When an ordered monolayer of the sulfonic acid C8H18O3S (R-SO3H → RSO3* + H*, R = octyl, H* on a surface anion) on bare tetragonal SrTiO3(001), SrO-ended (3.3 molecules/nm², 1 per cell) is calculated with r2SCAN+rVV10 on rev-vdW-DF2 geometries (remark: not checked against measurements), the reaction energy per molecule (from the uncoated surface and the gas, negative if favourable) is -3.62 eV. When an ordered monolayer of C6H6O (R-OH → RO* + H*, R = phenyl, H* on a surface anion) on bare (10-10)-oriented GaN surface (3.04 molecules/nm², 1 per cell) is calculated with BEEF-vdW on rev-vdW-DF2 geometries (remark: not checked against measurements), the reaction energy per molecule (from the uncoated surface and the gas, negative if favourable) is -2.77 eV. When an ordered monolayer of the carboxylic acid C19H38O2 (R-COOH → RCOO* + ½ H2, R = octadecyl) on bare Al(111) (3.63 molecules per nm², 1 per cell) is calculated with optB88-vdW on rev-vdW-DF2 geometries (remark: not checked against measurements; a thicker slab binds a little more weakly), the reaction energy per molecule (from the uncoated surface and the gas, negative if favourable) is -3.92 eV.